DFT results

In the lab, Co21Sn2B6 (Fm-3m) shows a saturation moment per atom of 0.514 μB (tau (Cr23C6 type), per Co atom, extrapolated to 0 K and infinite field). We ran r²SCAN on Co$_{21}$Sn$_{2}$B$_{6}$ (Fm$\bar{3}$m, cubic) and found that its net magnetization is 1.08 T and its spin polarization P at the Fermi energy is -51 %.
We ran r²SCAN on CsPo2O6 (Fd-3m) and found that its bulk modulus B is 90 GPa.
When GdBiO$_{3}$ (R$\bar{3}$, rhombohedral) is calculated with r²SCAN, the bulk modulus B is 75 GPa.
We ran r²SCAN on Nb$_{2}$IrGa$_{3}$ (P6$_{3}$/mmc, hexagonal) and found that its unsigned quadrupole coupling constant (QCC) of Ga is 23.6 MHz and its highest-frequency Ga NQR line is 12.2 MHz.
When Zr$_{2}$PS (R3m, rhombohedral) is calculated with r²SCAN, the 450 nm reflectance is 39 %, the 550 nm reflectance is 57 %, the 633 nm reflectance is 61 % and the 650 nm reflectance is 61 %.
When MgTiB$_{4}$ (P6/mmm, hexagonal) is calculated with r²SCAN, the elastic modulus c$_{11}$ is 591 GPa, the elastic modulus c$_{12}$ is 40.9 GPa, the elastic modulus c$_{13}$ is 38.6 GPa, the elastic modulus c$_{33}$ is 364 GPa and the elastic modulus c$_{44}$ is 89.3 GPa.
Measurements on Ba3Al3As5 (R-3c) find a density of 4.499 g/cm³ (rhombohedral, 200 K, from X-ray cell). We ran r2SCAN+rVV10 on Ba$_{3}$Al$_{3}$As$_{5}$ (R$\bar{3}$c, rhombohedral) and found that its shear modulus μ is 20.4 GPa, its E-modulus is 52.3 GPa, its Poisson ratio (ν) is 0.28, its crystal density is 4.50 g cm⁻³, its hydrostatic bulk modulus is 40.2 GPa and its universal elastic anisotropy (A$_{U}$) is 0.58.
When CsFeIO$_{6}$ (P312, trigonal) is calculated with r²SCAN, the first-neighbor distance r(I–O) is 1.89 angstrom, the first-neighbor distance r(Fe–O) is 1.91 angstrom and the first-neighbor distance r(Cs–O) is 3.05 angstrom.
We ran r²SCAN on LaPdAl$_{3}$ (I$\bar{4}$m2, tetragonal) and found that its ε″ (interband, 3 eV) is 10 and its ε″ (interband, 5 eV) is 9.0.
We ran r2SCAN+U on Sr$_{2}$DyMoO$_{6}$ (P2$_{1}$/c, monoclinic) and found that its hole effective mass at 8 degrees from the direction perpendicular to the ab plane is 2.2 m0, its m$_{h}$* along b is 3.6 m0 and its hole effective mass at 8 degrees from the crystallographic a direction is 12 m0.
When Mg$_{4}$Au$_{5}$Ge (P4/mmm, tetragonal) is calculated with r²SCAN, the unscreened Drude plasma frequency ħω_p is 6.69 eV, the minimum unscreened ħω_p over polarizations is 5.90 eV, the lowest plasmon excitation energy is 8.92 eV, the Q$_{LSP}$ (−ε′/ε″) at 633 nm is 1.3, the opaque-surface solar absorptance α$_{sol}$ is 19 % and the visible light transmittance of a 10 nm film is 19 %.
When Y3Ni4Zn2 (Amm2) is calculated with r²SCAN, the 4d orbital population per Y atom (occupied states) is 2.4, the yttrium 4d band centre (filled states only, Fermi level at zero) is -2.28 eV, the 3d orbital population per Ni atom (occupied states) is 8.9, the nickel 3d band centre (filled states only, Fermi level at zero) is -1.80 eV, the 3d orbital population per Zn atom (occupied states) is 9.9 and the zinc 3d band centre (filled states only, Fermi level at zero) is -7.29 eV.
When Gd$_{3}$RuO$_{7}$ (Cmcm, orthorhombic) is calculated with HSE, the theoretical direct band gap is 2.34 eV.
We ran r²SCAN on FeCo$_{6}$Ge (P$\bar{6}$m2, hexagonal) and found that its 3d orbital population per Fe atom (occupied states) is 6.7, its iron 3d band centre (filled states only, Fermi level at zero) is -2.84 eV, its 3d orbital population per Co atom (occupied states) is 7.8, its cobalt 3d band centre (filled states only, Fermi level at zero) is -2.63 eV, its 4s orbital population per Ge atom (occupied states) is 1.5 and its germanium 4s band centre (filled states only, Fermi level at zero) is -10.25 eV.
When Ti$_{3}$Fe$_{8}$Al (R3m, rhombohedral) is calculated with r²SCAN, the mean Bader basin volume V$_{Bader}$ of Ti is 10.8 Å3, the mean Bader basin volume V$_{Bader}$ of Fe is 14.2 Å3 and the mean Bader basin volume V$_{Bader}$ of Al is 11.2 Å3.
We ran r2SCAN+U on Tl$_{2}$HgUCl$_{6}$ (P1, triclinic) and found that its first-neighbor distance r(U–Cl) is 2.62 angstrom, its first-neighbor distance r(Tl–Cl) is 3.13 angstrom and its first-neighbor distance r(Tl–Hg) is 3.50 angstrom.
We ran r2SCAN+rVV10 on Rb$_{2}$NpS$_{4}$ (I4/mmm, tetragonal) and found that its in-plane (ab) hole effective mass is 1.1 m0 and its hole effective mass along [001] is 1.2 m0.
We ran r2SCAN shifted to the HSE06 gap on Cs2TiOF4 (Cmcm) and found that its photon energy at which the direct absorption coefficient reaches 1 μm⁻¹ is 6.61 eV, its theoretical excess of the optical onset over the energy gap is 0.08 eV, its photon energy at which the direct absorption coefficient reaches 10 μm⁻¹ is 7.59 eV, its α$_{dir}$(589 nm) is 0.00 per μm and its photovoltaic efficiency limit of a 0.5 μm film from direct optical transitions is 0.0 %.
We ran r2SCAN+rVV10 on Ra$_{2}$SrN$_{2}$ (P$\bar{3}$m1, trigonal) and found that its V$_{zz}$(N) is -0.71 ×10²¹ V/m², its asymmetry parameter of the electric field gradient at N is 0.00, its unsigned quadrupole coupling constant (QCC) of N is 0.351 MHz and its highest-frequency N NQR line is 0.264 MHz.
We ran r²SCAN on Li$_{2}$Ni$_{12}$P$_{7}$ (P$\bar{6}$, hexagonal) and found that its spectral width of the indefinite-permittivity range is 0.00 eV and its mean interband ε″ (800–2500 nm) is 40.
We ran r²SCAN on La3Ni2In7 (Cmmm) and found that its elastic modulus c$_{11}$ is 130 GPa, its elastic modulus c$_{12}$ is 53.2 GPa, its elastic modulus c$_{13}$ is 25.9 GPa, its elastic modulus c$_{22}$ is 108 GPa, its elastic modulus c$_{23}$ is 53.3 GPa and its elastic modulus c$_{33}$ is 115 GPa.
When CoAuSe$_{4}$ (P2/m, monoclinic) is calculated with r²SCAN, the formation energy is -0.22 eV atom⁻¹.
When Mg$_{5}$PtAu$_{6}$ (Immm, orthorhombic) is calculated with r²SCAN, the ⟨q$_{Bader}$⟩(Mg) is 1.63 e, the ⟨q$_{Bader}$⟩(Pt) is -0.70 e and the ⟨q$_{Bader}$⟩(Au) is -1.24 e.
When Sr$_{3}$Mn$_{2}$O$_{5}$Cl$_{2}$ (I4/mmm, tetragonal) is calculated with r2SCAN+U, the ⟨q$_{Bader}$⟩(Sr) is 1.61 e, the ⟨q$_{Bader}$⟩(Mn) is 1.74 e, the ⟨q$_{Bader}$⟩(O) is -1.33 e and the ⟨q$_{Bader}$⟩(Cl) is -0.82 e.